DFT results

ωB97M-V//ωB97X-D3(BJ) predicts that the gas-phase dissociative ionization e⁻ + GeH2F → GeHF⁺ + H + 2 e⁻ (remark: not checked against measurements) has a minimum energy thermochemically required for the reaction at 0 K of 11.50 eV.
HSE predicts that an N vacancy with added O near the interface of SiO2 on Si3N4 (depth in a-SiO2 = 1.1 Å, relative to interface 1) (remark: one site in one model) has a net spin polarization N↑ − N↓ in charge state 0 of 1 μB, a nearest-neighbour distance of the O atom (O–Si), q = 0 of 1.611 Å, an atomic charge of O in the intrinsic atomic orbital basis, charge state 0 of -0.92 e and a max. Hirshfeld spin per atom (Si, q = 0) of 0.52 μB.
LDA predicts that Mg-doped wurtzite BeO with Mg on 50% of cation sites (no applied stress, one SQS realization with cell contents Be24Mg24O48, uniformly poled (one domain)) (remark: not checked against measurements) has an e33 of 2.32 C m⁻², an e31 of -0.66 C m⁻², an e15 of -0.26 C m⁻² and an e31,f of -2.14 C m⁻².
transition-state theory on optB88-vdW//r2SCAN+rVV10 gives the reaction [C5H4N]* + Mo(PhEt)2 → [C5H4N]Mo(PhEt)* + PhEt (Mo(PhEt)2 = bis(ethylbenzene)molybdenum) at a full inhibitor layer of pyridine (bound by pyridine → C5H4N* + ½ H2; 4.7 per nm²), less one molecule per cell, on pristine W(110) (10 Pa gas pressure, 1.48 nm² cell) (remark: not checked against measurements; from a constrained structure, not a true saddle; the top may be a constrained point on the way into the layer; with estimated vibrations) a log10(k/s⁻¹) from the adsorbed state at 250 °C of -14.6.
ωB97M-V//ωB97X-D3(BJ) gives the gas-phase proton-transfer reaction ScBr3 + HI → ScBr2I + HBr (remark: this method missed its lab check on transition metals' reaction enthalpies) a ΔrH(298 K) of 13.6 kJ/mol, a molar Gibbs energy change on reaction at 100 °C and a pressure of 1 bar of 10.7 kJ/mol, a molar Gibbs energy change on reaction at 200 °C and a pressure of 1 bar of 10.0 kJ/mol, a molar Gibbs energy change on reaction at 300 °C and a pressure of 1 bar of 9.3 kJ/mol and a molar Gibbs energy change on reaction at 400 °C and a pressure of 1 bar of 8.6 kJ/mol.
PBE0-D3(BJ)/SMD//B3LYP-D4 gives H2F3⁻-mediated Si–N bond breaking in the Si(NH2)2F-NHSiH3 cluster model of silicon nitride in water (3 added explicit waters, c(etchant) = 1 mol/L, along the associative path) (remark: this method missed its lab check; probably overstates the barrier, as another protonated group would leave first; ωB97M-V's Si-N barriers are far below those from measured etch rates) a ΔG‡(25 °C, largest rise from reactants or any earlier minimum) of 42.8 kJ/mol and a log10 of the per-bond transition state theory rate in s⁻¹ at 25 °C in 1 M etchant of 5.3.
PBEsol ΔSCF on r2SCAN+rVV10 geometries predicts that a Cl atom (in Cl4Mo; bonded to Mo, and to Hf of the surface; Cl-Mo 2.50 Å, Cl-surface Hf 2.68 Å; one of 2 alike) of the adsorbed product of the step O-H* + MoCl5 → O-MoCl4* + HCl on hydroxyl-covered monoclinic HfO2(-111) with OH densities of 2.3 nm⁻² (terminal) and 2.3 nm⁻² (bridging) (at a coverage of 0.76/nm²) (remark: its lab check passed, but had no case like this; the product may have lower forms) has a BE(Cl 2p3/2) relative to E_vac of the surface prior to adsorption (single-line experimental calibration) of 203.72 eV.
r2SCAN+rVV10 predicts that a Cl atom (bonded to Al; accepting an H bond from O; one of 3 alike) of intact adsorbed AlCl3 on amorphous Al2O3 surface at a coverage of 7.2 OH per nm² (at a coverage of 0.90/nm²) (remark: one small patch, and a learned potential made the glass; the surface is metastable, as it has a lower form; a bond of the surface opens) has a bond length d(Cl-Al) of 2.13 Å, a r(H···A) as hydrogen-bond acceptor from O–H of 2.37 Å and a z coordinate relative to the highest non-hydrogen atom of the slab without adsorbate of 1.8 Å.
scalar-relativistic r2SCAN gives the isolated neutral Pd–Bi diatomic system (lowest state found, V(r)/(Z_1Z_2e²/4πε_0r)) (remark: not checked against measurements) a screening function at r = 0.9 Å of 0.00839, a screening function at r = 1 Å of 0.00592 and a screening function at r = 1.1 Å of 0.00422.
r2SCAN+rVV10 gives a single Rh atom on free-standing graphene with an N-doped divacancy (4 rim C atoms replaced by N) (at the relaxed adatom position) (remark: the spin state depends on the k-mesh) a Hirshfeld magnetic moment of Rh of 0.00 μB and a total magnetization of 0 μB.
r2SCAN+rVV10 predicts that wurtzite Al0.67Sc0.33N with Zn on 18.8% of the cation sites and compensating vacancies on 6.25% of the N sites (stress-free, one quasi-random Al23Sc16Zn9N45 cell, uniform polarization reversal through the layered hexagonal structure) has a saddle-point volume per cation site of 23.02 Å³, a saddle-point c/a ratio of 1.319 and a theoretical bandgap energy (at the transition state) of 1.10 eV.
RPBE on rescaled r2SCAN geometries predicts that the B-N interstitial pair in copper (Cu) in Fm-3m (supercell of 108 sites, d(B–N) = 2.87 Å, 2 host neighbors in common, CN(B–Cu) = 6, CN(N–Cu) = 6) (remark: not checked against measurements; the lone B has another site of nearly the same energy) has a binding energy of the complex (positive if association is favoured) of -0.216 eV.